InAlN2 (space group P3m1) (+1.6% biaxial strain in the (0001) plane, other dimensions held) was studied in CHGNet 0.3.0+D3(BJ) (machine-learned potential), where its strain-induced change in total energy equals 7.169 meV per atom and its average in-plane stress (σ_xx + σ_yy)/2 (tensile > 0) equals 5.487 GPa.